{"compound": "CsCl-type LiAg", "space_group": "Pm-3m", "method": "revPBE", "formation energy [eV/atom]": -0.23}
{"compound": "Ga3Te2Se", "space_group": "Cm", "system": "isolated sheet, 1 layer thick", "method": "MACE-MPA-0+D3(BJ) (machine-learned potential)", "formation energy [eV/atom]": -0.31}
{"compound": "Ga2Al2NAsP2", "space_group": "Pm", "method": "DFT (PBE)", "formation energy [eV/atom]": -0.35}
{"compound": "BN (boron nitride)", "space_group": "P-6m2", "system": "isolated sheet, 1 layer thick", "method": "SCAN", "remark": "doubtful: it includes the strain energy of another functional's geometry", "formation energy [eV/atom]": -1.43}
{"compound": "InGaO3", "space_group": "R-3", "method": "DFT (PBEsol)", "formation energy [eV/atom]": -1.78}
{"compound": "MoPt2-type VNi2", "method": "r2SCAN meta-GGA", "remark": "doubtful: it includes the strain energy of another functional's geometry", "formation energy [eV/atom]": -0.22}
{"compound": "ScFeO3", "space_group": "R32", "method": "DFT (PBE)", "remark": "not the ground state", "formation energy [eV/atom]": -2.29}
{"compound": "TiNbSi2", "space_group": "Cmmm", "method": "WC", "remark": "doubtful: it includes the strain energy of another functional's geometry", "formation energy [eV/atom]": -0.49}
{"compound": "InAl3O6", "space_group": "R3", "method": "DFT (PBE)", "formation energy [eV/atom]": -2.57}
{"compound": "Fe2PdPt5", "space_group": "Fmmm", "method": "SevenNet-l3i5 (machine-learned potential)", "formation energy [eV/atom]": -0.11}
{"compound": "CsKB6H6", "space_group": "F-43m", "method": "DFT (PBEsol)", "formation energy [eV/atom]": -0.29}
{"compound": "GeSi2N4", "space_group": "Pm", "method": "PET-OMat-S (machine-learned potential)", "formation energy [eV/atom]": -0.79}
{"compound": "Sn2AsBr", "space_group": "Pmn21", "system": "sheet, 1 layer", "method": "DFT-LDA", "remark": "doubtful: it includes the strain energy of another functional's geometry", "formation energy [eV/atom]": -0.36}
{"compound": "K4TaBiSb2O12", "space_group": "I4/mmm", "method": "DFT (PBEsol)", "remark": "doubtful: it includes the strain energy of another functional's geometry", "formation energy [eV/atom]": -1.64}
{"compound": "Rh4SbAs", "space_group": "R-3m", "method": "DFT (PBE)", "remark": "doubtful: it includes the strain energy of another functional's geometry", "formation energy [eV/atom]": -0.35}
{"compound": "Ba4SnPbO8", "space_group": "Cmmm", "method": "r2SCAN+D3(BJ)", "formation energy [eV/atom]": -2.51}
{"compound": "chalcopyrite zinc silicon diphosphide", "space_group": "I-42d", "method": "MACE-MPA-0 (machine-learned potential)", "formation energy [eV/atom]": -0.33, "measured": "formation enthalpy -123.9 kJ/mol"}
{"compound": "CdGeI4", "space_group": "Pm", "system": "isolated sheet, 1 layer thick", "method": "DFT-LDA", "formation energy [eV/atom]": -0.85}
{"compound": "PdTaNbS6", "space_group": "Cm", "method": "DFT (PBE)", "remark": "doubtful: it includes the strain energy of another functional's geometry", "formation energy [eV/atom]": -0.85}
{"compound": "InGa2AsP2", "space_group": "P4mm", "method": "PET-OMAD-S (machine-learned potential)", "formation energy [eV/atom]": -0.03}
{"compound": "In2AlAsSb2", "space_group": "Imm2", "method": "DFT (PBEsol)", "remark": "doubtful: it includes the strain energy of another functional's geometry", "formation energy [eV/atom]": -0.14}
{"compound": "Bi2P2Te2S", "space_group": "P2/m", "method": "AM05", "formation energy [eV/atom]": 0.11}
{"compound": "CaPt3O4", "space_group": "Pm-3n", "method": "PBE+rVV10L", "remark": "doubtful: it includes the strain energy of another functional's geometry", "formation energy [eV/atom]": -1.13}
{"compound": "Zn2C", "space_group": "P42/mnm", "method": "DFT (PBEsol)", "formation energy [eV/atom]": 0.63}